TiCoNi2Ge2 (space group P4mm)
functional: GGA-PBEsol
elastic stiffness c13: 136.6 GPa
elastic stiffness c33: 284.8 GPa
elastic stiffness c44: 25.95 GPa
maximum atom-resolved spin moment: 0.985 Bohr magnetons
Poisson's ratio (Hill): 0.376
isotropic aggregate VP: 5.306 km/s

CuAu5 (space group P2/m)
functional: EAM (force field)
cell volume per atom: 16.1 Å³/atom

Ti7Ni6 (space group R-3m), (0001) biaxial strain, ε = +0.75%
functional: MEAM (force field)
energy difference ΔE with respect to the unstrained lattice: 1.440 meV per atom
mean biaxial stress (tension positive): 2.212 GPa

Li2PbPH (space group Cmcm)
functional: r²SCAN
D(E) averaged from about 0.2 eV below to about 0.2 eV above EF: 0.073 states/eV per atom

BeCu2GeO4 (space group I-4)
functional: GGA-PBEsol
cell volume per atom: 10.1 Å³/atom

Hg2PoTe (space group P4/mmm)
functional: LDA
D(E) averaged from about 0.2 eV below to about 0.2 eV above EF: 0.568 states/eV per atom
⟨vF⟩: 7.818 10⁵ m/s

Ta3Ti3WIr5 (space group Cmm2), at p = 2.5 GPa
functional: r²SCAN
calculated band-gap energy: 0.00 eV

Ir3RuTe8 (space group R-3)
functional: GGA-PBEsol
D(E) averaged from about 0.4 eV below to about 0.4 eV above EF: 0.611 states/eV per atom